DFT results

Hf3VC3N (Cm), on the lattice of Ti3VC3N by r²SCAN -> mean distance to the nearest neighbour 2.102 Å, mean distance from the Hf site to its 6 nearest neighbours 2.160 Å
F$_{3}$GaH$_{3}$N (Aem2), ε$_{biax}$ = +2.25% in the (010) plane, all other strains zero by r²SCAN -> mean distance to the nearest neighbour 1.464 Å, shortest distance from F to its first shell of neighbours 1.853 Å, longest distance from F to its first shell of neighbours 2.017 Å
SnZr$_{2}$ (P6$_{3}$/mmc), constrained to the Ti$_{2}$Sn lattice by r²SCAN -> mean distance to the nearest neighbour 2.757 Å, mean distance from the Zr site to its first shell of neighbours 2.989 Å
1T'-TaTe2 (C2/m), +3% biaxial strain in the (100) plane, other dimensions held by r²SCAN+D3(BJ) -> mean distance to the nearest neighbour 2.751 Å, shortest distance from Ta to its first shell of neighbours 2.676 Å, longest distance from Ta to its first shell of neighbours 2.942 Å